First-principles data

DFT-PBEsol run on La2LuNiAl3Ge2 in Amm2 finished: density of states within about 0.4 eV of the Fermi level = 0.459 states/eV per atom, energy of mixing from Lu3NiAl3Ge2 and La3NiAl3Ge2 in the P-62m structure = 5.099 meV/atom
DFT-r2SCAN run on iron pernitride in Pnnm, #58 finished: density of states within about 0.4 eV of the Fermi level = 0.731 states/eV per atom